Computed values

We ran ωB97M-V//ωB97X-D3(BJ) on the gas-phase dissociative ionization e⁻ + NbO(OH)3 → Nb(OH)3 + O⁺ + 2 e⁻ (remark: not checked against measurements; a ground state's spin is unsure) and found that its minimum energy thermochemically required for the reaction at 0 K is 21.44 eV. We ran r2SCAN-D4/SMD//B3LYP-D4 with no outer waters and a literature proton hydration energy on the aqueous equilibrium [Pb(H2PO4)(H2O)4]⁺ ⇌ [Pb(HPO4)(H2O)3] + H2O + H⁺ (ligand, in any protonation state: phosphate) (remark: the same calculation in ωB97M-V/SMD missed its lab check; the method's mean absolute error on like measurements is 4.0 log units) and found that its acid ionization constant (pK_a) at 25 °C is 2.2. When Mo(NH2)F* → Mo(NH2)* + F* on the Mo/N-terminated β-Mo2N(001) surface is calculated with optB88-vdW//rev-vdW-DF2 (remark: this method puts whole depositions too far uphill), the energy of reaction with all species adsorbed separately is 0.83 eV. We ran rev-vdW-DF2 on the CsCl-type RuSi(110) slab with one W-for-Ru substitution 0.2 Å below its Ru/Si-terminated surface and found that its z(W) − z(top atoms of clean surface) is -0.03 angstrom, its W off-centering distance is 0.14 angstrom, its closest tungsten–silicon contact distance is 2.57 angstrom, its closest tungsten–ruthenium contact distance is 2.92 angstrom, its QTAIM charge of W is 0.24 e and its maximum host-atom displacement is 0.07 angstrom.